{"formula": "clean monoclinic ZrO₂(001)", "case": "ordered monolayer of the amine C6H7N (R-NH2 → RNH2*, R = phenyl), 2.48 molecules/nm², 2 per cell", "xc": "rev-vdW-DF2", "remark": "this kind of calculation missed its lab check; such tilts were far too large; includes a rearrangement of the surface", "average chain tilt angle with respect to the surface normal [degrees]": 38.5}
{"formula": "clean RuO₂(110)", "case": "ordered monolayer of the carboxylic acid C13H26O2 (R-COOH → RCOO* + H*, R = dodecyl, H* on a surface anion), 5.1 molecules/nm², 2 per cell", "xc": "rev-vdW-DF2", "remark": "this kind of calculation missed its lab check; r2SCAN+rVV10's magnetism here may be an artefact; such tilts were far too large; not every molecule is bonded to the surface; protons moved, so the layer isn't quite the equation's product; without spin, though the layer may be magnetic", "average chain tilt angle with respect to the surface normal [degrees]": 26.5}
{"formula": "clean tantalum (110) surface", "case": "ordered monolayer of the amine C8H19N (R-NH2 → RNH2*, R = octyl), 5.21 molecules/nm², 2 per cell", "xc": "rev-vdW-DF2", "remark": "this kind of calculation missed its lab check; such tilts were far too large", "average chain tilt angle with respect to the surface normal [degrees]": 23.5}
{"formula": "bare monoclinic HfO2(001)", "case": "ordered monolayer of the phosphonic acid C6H6F9O3P (R-PO(OH)2 → RPO3H* + H*, R = 1H,1H,2H,2H-perfluorohexyl, H* on a surface anion), 2.53 molecules per nm², 2 per cell", "xc": "rev-vdW-DF2", "remark": "this kind of calculation missed its lab check; such tilts were far too large; protons moved, so the layer isn't quite the equation's product; includes a rearrangement of the surface", "average chain tilt angle with respect to the surface normal [degrees]": 58.5}
{"formula": "clean nickel (111) surface", "case": "ordered monolayer of the phosphonic acid C6H7O3P (R-PO(OH)2 → RPO3H* + ½ H2, R = phenyl), 4.81 molecules/nm², 2 per cell", "xc": "rev-vdW-DF2", "remark": "this kind of calculation missed its lab check; such tilts were far too large", "average chain tilt angle with respect to the surface normal [degrees]": 28}
{"formula": "clean TiN(100)", "case": "ordered monolayer of the carboxylic acid C7HF5O2 (R-COOH → RCOO* + ½ H2, R = pentafluorophenyl), 3.2 molecules/nm², 2 per cell", "xc": "rev-vdW-DF2", "remark": "this kind of calculation missed its lab check; such tilts were far too large", "average chain tilt angle with respect to the surface normal [degrees]": 41.5}
{"formula": "clean platinum (111) surface", "case": "ordered monolayer of the alkyne C6H10 (R-C≡CH → RCC* + ½ H2, R = butyl), 4.28 molecules/nm², 2 per cell", "xc": "rev-vdW-DF2", "remark": "this kind of calculation missed its lab check; such tilts were far too large; includes a rearrangement of the surface", "average chain tilt angle with respect to the surface normal [degrees]": 35}
{"formula": "bare wurtzite ZnO(10-10)", "case": "ordered monolayer of the carboxylic acid C12H22O2 (R-COOH → RCOO* + H*, R = undec-10-enyl, H* on a surface anion), 3.98 molecules per nm², 2 per cell", "xc": "rev-vdW-DF2", "remark": "this kind of calculation missed its lab check; such tilts were far too large", "average chain tilt angle with respect to the surface normal [degrees]": 47.5}
{"formula": "bare β-Ga2O3(010)", "case": "ordered monolayer of the carboxylic acid C7H6O2 (R-COOH → RCOO* + H*, R = phenyl, H* on a surface anion), 4.37 molecules per nm², 3 per cell", "xc": "rev-vdW-DF2", "remark": "this kind of calculation missed its lab check; such tilts were far too large", "average chain tilt angle with respect to the surface normal [degrees]": 23.3}
{"formula": "bare anatase TiO2(101)", "case": "ordered monolayer of the carboxylic acid C8H8O2 (R-COOH → RCOO* + H*, R = benzyl, H* on a surface anion), 5.17 molecules per nm², 2 per cell", "xc": "rev-vdW-DF2", "remark": "this kind of calculation missed its lab check; such tilts were far too large", "average chain tilt angle with respect to the surface normal [degrees]": 20.5}
{"formula": "bare GaN(10-10)", "case": "ordered monolayer of the carboxylic acid C12H25NO2 (R-COOH → RCOO* + H*, R = 11-aminoundecyl, H* on a surface anion), 2.43 molecules per nm², 2 per cell", "xc": "rev-vdW-DF2", "remark": "this kind of calculation missed its lab check; such tilts were far too large", "average chain tilt angle with respect to the surface normal [degrees]": 65.5}